[PBEsol on HSE06 geometries] HfO₂ (hafnium oxide) in Pca2₁, W incorporated on the Hf sublattice, charge 0, spin 1, about C1 symmetry, nucleus: Hf with 7 O at 2.04 to 2.25 Å, 3.51 Å from the atom with the most spin (remark: the electron may be partly the host's own): spin density integrated over the atom's Voronoi cell = 0.005 electrons
[r2SCAN+rVV10 on rescaled rev-vdW-DF2 geometries] one H atom in Ru(0001) (substitutional site, top surface layer), H at the vacancy edge, cost of creating the vacancy included (remark: the same calculation in rev-vdW-DF2 missed its lab check on pure metals): substitutional formation energy of H on the Ru site relative to ½ H₂(g) and bulk Ru = 0.91 eV, segregation energy E_seg with respect to the same type of site at a depth of 4.2 Å (negative if this site is favoured) = -1.68 eV
[PBEsol] Hf₀.₅Zr₀.₅O₂ in the tetragonal P42/nmc structure with Ta replacing 12.5% of the cations and N replacing 6.25% of the anions, σ = 0, single SQS configuration, Hf₁₄Zr₁₄Ta₄O₆₀N₄ (remark: the same calculation in r2SCAN+rVV10 missed its lab check): E − E_Pca2_1 = 54.3 meV per formula unit
[PBEsol] Ba-doped tetragonal (P42/nmc) HfO₂ with Ba on 6.25% of cation sites and compensating vacancies on 3.12% of O sites, on a (001) polar-phase template at +2% epitaxial strain, in its own energetically favored orientation, one Hf₃₀Ba₂O₆₂ quasirandom configuration (remark: the same calculation in r2SCAN+rVV10 missed its lab check; the tetragonal cell is distorted, and is tetragonal only on average): energy referenced to the polar Pca21 film = 3.7 meV per formula unit
[ωB97X-D3(BJ)] gaseous Ir(CH3CH(CH3)O)(CO)2: net dipole moment = 1.84 D
[r²SCAN] amorphous GaZnO_x (Ga/Zn = 1/5), O atom (bonded to 4 Zn; 3.72 Å from the defect) at an O vacancy (charge +2; the missing O was bonded to 1 Ga and 3 Zn; nearest metals Zn at 2.2 Å, Zn at 2.4 Å, Zn at 2.8 Å, Ga at 2.9 Å and Ga at 3.1 Å) (remark: not checked against measurements; a learned potential made the glass; includes a lasting rearrangement of the glass; without the cell's charged background, about 0.2 eV higher per unit of positive charge; with the core hole its sign may differ): initial-state O 1s core-level shift (CLS) from the mean O binding energy in the defect-free film = 0.59 eV, initial-state O 1s core-level binding energy shift relative to the same atom in the defect-free structure = 0.03 eV
[transition-state theory with Eckart tunneling on CCSD(T)//ωB97X-D3(BJ)] vapour-phase ligand metathesis SiH₂(CH₃)(N(CH₃)₂) + SiH₄ → SiH₃N(CH₃)₂ + SiH₃CH₃ (remark: not checked against measurements): log10 k at 100 °C (high-pressure limit, k in cm³ molecule⁻¹ s⁻¹) = -52.2, log10 k at 200 °C (high-pressure limit, k in cm³ molecule⁻¹ s⁻¹) = -44.1, log10 k at 300 °C (high-pressure limit, k in cm³ molecule⁻¹ s⁻¹) = -38.9, log10 k at 400 °C (high-pressure limit, k in cm³ molecule⁻¹ s⁻¹) = -35.2
[r2SCAN-D4//ωB97X-D3(BJ)] reactant-side complex (gas-phase silylation, IrCl₃ + SiHCl₃ → Ir(SiCl₃)Cl₂ + HCl), spin triplet (remark: not checked against measurements; strong spin-orbit coupling is left out): relative enthalpy at 298 K (vs. separated reactants) = -117.3 kJ/mol
[r2SCAN on HSE06 geometries] rutile GeO₂, Y incorporated on the Ge sublattice, charge 0, spin 1/2, about Cs symmetry, nucleus: O with 3 Ge at 1.88 to 1.93 Å, 2.58 Å from the atom with the most spin, mean of 2 alike (remark: in a test radical the isotropic part was over 25% off the all-electron value): Fermi contact hyperfine coupling a_iso of ¹⁷O = -7.51 MHz, anisotropic part b of the ¹⁷O hyperfine interaction (A∥ = a_iso + 2b) = -9.00 MHz
[r2SCAN molecular dynamics] BN, B recoil, hexagonal BN structure, bonded to 3 N, 192-atom cell at 0 K, at r2SCAN+rVV10's lattice, kicked about 3° off [0001], 88° from pointing at a bonded neighbour, on a line that passes 0.2 Å from the N atom 3.2 Å ahead, one trajectory after a recoil of 39.1 eV: final number of boron vacancies (V_B) = 0.00, final number of nitrogen vacancies (V_N) = 1, number of displaced atoms remaining (interstitial, off-site or antisite) = 2, number of same-species replacements = 0.00, final PKA displacement = 0.0 Å
[optB88-vdW//rev-vdW-DF2] SiH₄(ads) → SiH₃(ads) + H(ads) on acetylacetonate-covered Mo(110) (2.3 ligands/nm²), 1.75 nm² cell, acac: acetylacetonate (remark: not checked against measurements; an adsorbed state may be short-lived; it may split as it lands; the layer has a lower arrangement that the search missed): reaction energy E_rxn, non-interacting separate adsorbates = -0.21 eV
[TASK] O vacancy near the interface of a Hf₀.₅Zr₀.₅O₂ and SiO₂ bilayer on Si(001), Hf₀.₅Zr₀.₅O₂ outermost, in a-Hf₀.₅Zr₀.₅O₂, 1.7 Å from interface 2, the first SiO₂–Hf₀.₅Zr₀.₅O₂ interface, 3-fold Hf-coordinated site (remark: one site in one model; shallow levels aren't counted; a lower structure may be missing): preferred charge state for a Fermi level at the Si valence-band edge = 2 e, q at EF = E_CBM of Si = 0.00 e